First-principles data

interstitial O at the asymmetric 64° grain boundary (8 -9 1 12)/(3 2 -5 -18) in hcp Ru, site ranked 82 of 159 from the most stable by a learned potential, 0.8 solute atoms per nm² / RPBE (remark: not checked against measurements) / binding energy relative to the solute's most stable bulk Ru site, negative when bound -1.00 eV